Simulation summary

1. B at a Σ = 11 (332)[1-10] symmetric tilt GB in body-centred cubic W, solute concentration at the boundary of 1 atom/0.94 nm²: DFT (PBEsol) (remark: the same calculation in r2SCAN missed its lab check) solute trapping energy at the most stable trap site relative to an interstitial site in bulk W, negative if trapped -2.93 eV